{"compound": "lanthanum chromium sulfide (LaCrS3)", "space_group": "Pnma", "system": "(010) facet, t_film = 5.7 Å", "method": "r²SCAN+rVV10", "EA [eV]": 4.8}
{"compound": "tin zinc selenide (SnZnSe2)", "space_group": "P63mc", "system": "free-standing 2D crystal, 3-layer-thick film", "method": "rVV10", "remark": "doubtful", "EA [eV]": 5.9}
{"compound": "CdHgS2", "space_group": "P-4m2", "system": "(100) surface, 6.2 Å film", "method": "GGA-PBEsol", "EA [eV]": 4.5}
{"compound": "zinc bromide (ZnBr2)", "space_group": "I-42d", "system": "(110) facet, t_film = 6.1 Å", "method": "HSE12", "EA [eV]": 3.1}
{"compound": "ZrSSe", "space_group": "Pnma", "system": "(010) facet, t_film = 7.7 Å", "method": "GGA-PBEsol", "EA [eV]": 4.7}
{"compound": "tantalum titanium oxide (TaTi2O6)", "space_group": "P42/mnm", "system": "(001) facet, t_film = 17.9 Å", "method": "r²SCAN", "EA [eV]": 3.6}
{"compound": "trirutile ZnTa2O6", "system": "(001) facet, t_film = 4.6 Å", "method": "AM05", "EA [eV]": 7.2}
{"compound": "Be2SnGeP4", "space_group": "I-4", "system": "(100) facet, t_film = 10.5 Å", "method": "GGA-PBEsol", "remark": "doubtful: the cells may differ in a second way, such as a distortion that only some of them made, so their differences needn't come from the stated change", "EA [eV]": 4.3}
{"compound": "wurtzite-derived Mg2SbN3", "system": "(110) facet, t_film = 10.2 Å", "method": "HSE", "EA [eV]": 3.8}
{"compound": "yttrium scandium indium nitride (YScInN3)", "space_group": "P4/nmm", "system": "(001) facet, t_film = 13.9 Å", "method": "HSE", "EA [eV]": 2.2}
{"compound": "Cd3Zn2S3Te2", "space_group": "I-4m2", "system": "(100) facet, t_film = 6.3 Å", "method": "r²SCAN", "EA [eV]": 3.9}
{"compound": "InSbSe3", "system": "neutral Sb-on-In antisite in a sheet, 35 atoms per supercell", "method": "LDA", "remark": "doubtful", "EA [eV]": 4.7}
{"compound": "hafnium vanadium tin sulfide (HfVSnS6)", "space_group": "Cm", "system": "free-standing 2D crystal, 2-layer-thick film", "method": "r²SCAN+D3(BJ)", "EA [eV]": 6.2}
{"compound": "Sn2GeSi", "space_group": "P21/m", "system": "(010) surface, 6.4 Å film, hydrogen-capped", "method": "r²SCAN", "EA [eV]": 3.3}
{"compound": "NaAlAsO4F", "space_group": "C2/c", "system": "(010) surface, 8.5 Å film", "method": "GGA-PBEsol", "EA [eV]": 4.1}
{"compound": "Ga4BP4Sb", "space_group": "R3m", "system": "(11-20) facet, t_film = 7.6 Å", "method": "HSE", "EA [eV]": 4.1}